{"formula": "Co(0001) with one atom added on the surface", "case": "reaction Co(PF3)3* → Co(PF3)3(g) at the added Co atom (originally bonded to 3 Co), lateral cell area of 1.31 nm²", "xc": "r²SCAN+rVV10", "remark": "not checked against measurements; a state may be metastable", "desorption energy of the etch product [eV]": 4.18}
{"formula": "aqueous-phase [Al(H2PO2)(H2O)5]2+", "case": "octahedral, singlet, ligand bound by 1 O; ligand, in any protonation state: hypophosphite", "xc": "ωB97M-V/SMD//B3LYP-D4 with no outer waters", "Wiberg bond order from Al to the ligand's O": 0.49, "lowest Wiberg bond order from Al to water": 0.35, "highest Wiberg bond order from Al to water": 0.39}
{"formula": "aqueous reaction HOOCCOOH + Zn(OH)(OZn(OH)(H2O)2)(H2O)2 → Zn(OH)(OC(O)(C(O)(OH)))(H2O)2 + Zn(OH)2(H2O)2", "case": "solutes in molecular (undissociated) form, 1 M in pure water, implicit solvation only", "xc": "ωB97M-V/C-PCM//B3LYP-D4", "remark": "checked against only a few measurements", "Gibbs energy of reaction at 25 °C [kJ/mol]": 18.4}
{"formula": "freestanding Hf0.5Zr0.5O2 membrane with (001) faces and 4 cation layers, derived from the monoclinic P21/c polymorph", "case": "alternately stacked hafnium and zirconium planes, uncoated", "xc": "r²SCAN+rVV10", "remark": "not checked against measurements", "effective coordination number in cation layer 1 (counted from the face with the higher vacuum level)": 4.8, "effective coordination number in cation layer 2 (counted from the face with the higher vacuum level)": 6.1, "effective coordination number in cation layer 3 (counted from the face with the higher vacuum level)": 6.0, "effective coordination number in cation layer 4 (counted from the face with the higher vacuum level)": 4.8}
{"formula": "amorphous In-Zn oxide (In:Zn = 2:1)", "case": "In atom (neighbours O at 2.12, 2.15, 2.19, 2.20 and 2.25 Å; nearest metal In at 3.17 Å; 4.87 Å from the defect) at an O vacancy (charge +1; the missing O was bonded to 3 In; nearest metals In at 1.9 Å, In at 2.1 Å, In at 2.2 Å, Zn at 3.5 Å and Zn at 3.6 Å)", "xc": "DFT-r2SCAN", "remark": "not checked against measurements; a learned potential made the glass; the structure isn't a minimum in HSE06; it may ionize in a larger cell; this method's Ga and In couplings were 30 to 70% too small in two measured radicals; the isotropic part lacks core polarization; this form is never the stable one in HSE06", "isotropic ¹¹⁵In hyperfine coupling [MHz]": 96.2, "principal ¹¹⁵In hyperfine value (smallest in size) [MHz]": 94.3, "principal ¹¹⁵In hyperfine value (middle in size) [MHz]": 94.8, "principal ¹¹⁵In hyperfine value (largest in size) [MHz]": 99.4}
{"formula": "InGaZnO4 quenched into the amorphous state at 270 K ps⁻¹", "case": "Ga atom (with a share of the trapped electrons; neighbours O at 1.92, 1.93, 1.93 and 1.98 Å; nearest metal Ga at 2.78 Å; 1.87 Å from the defect) at an O vacancy (charge 0; the missing O was bonded to 1 In, 1 Ga and 2 Zn; nearest metals Zn at 1.8 Å, Ga at 1.9 Å, In at 2.0 Å, Zn at 2.5 Å and Zn at 3.7 Å)", "xc": "HSE06 on r²SCAN geometries", "remark": "such values missed their lab check; a learned potential made the glass; the sign means little, as η is near 1", "quadrupole coupling C_Q of ⁷¹Ga [MHz]": -14.7, "field-gradient asymmetry η": 0.99}
{"formula": "clean (001) surface of silicon with 2×1 periodicity", "case": "reaction SbCl3(g) → SbCl2* + Cl* (dissociative adsorption; the two halves go to the two atoms of one dimer) at whichever two nearby dimer atoms give the lowest path (bare Si and bare Si), 2.36 nm² slab cell", "xc": "r²SCAN+rVV10", "remark": "not checked against measurements", "adsorption energy before reaction (negative if bound) [eV]": -0.83, "reaction energy (from the separated reactants to the product) [eV]": -3.16}
{"formula": "amorphous In-Ga-Zn oxide (In:Ga:Zn = 4:2:3)", "case": "In atom (bonded to 5 O at 2.05 to 2.19 Å), defect-free, quenched sample 6", "xc": "LAK on r²SCAN geometries", "remark": "such values missed their lab check, which had only other elements; a learned potential made the glass", "quadrupole coupling C_Q of ¹¹⁵In [MHz]": 229}